Simulation summary

| formula | system | method | remark | binding energy of occupied level 9 counted down from the HOMO, degenerate levels counted once [eV] | binding energy of occupied level 10 counted down from the HOMO, degenerate levels counted once [eV] | binding energy of occupied level 11 counted down from the HOMO, degenerate levels counted once [eV] |
|---|---|---|---|---|---|---|
| gaseous AsCl2Br | name: bromodichloroarsine | G0W0@ωB97X-D3(BJ)//ωB97X-D3(BJ) | not checked against measurements | 24.7 | 25.4 | 26.7 |
| gaseous BMe2(NH2) | name: aminodimethylborane | G0W0@ωB97X-D3(BJ)//ωB97X-D3(BJ) | not checked against measurements | 22.0 | 22.7 | 27.3 |
| gaseous GeMe(OH)3 | name: trihydroxy(methyl)germane | G0W0@ωB97X-D3(BJ)//ωB97X-D3(BJ) | not checked against measurements | 23.3 | 30.7 | 31.5 |